Simulation summary

ordered Ta0.5Nb0.5N [P-6m2] by PBEsol -> frequency of the lowest Γ-point optical mode (negative values denote imaginary frequencies) 150.8 cm⁻¹
Li2NaKTe2(110) surface [Pmma], 9.3 Å thick layer by PBE+D3(BJ) -> VBM depth below vacuum 4.25 eV
TaTiCo6Al4 [Pmm2] by PBE -> magnetic moment per atom 0.25 μ_B/atom
TiAsCl, two-dimensional crystal by PBEsol (remark: doubtful) -> VBM depth below vacuum 4.99 eV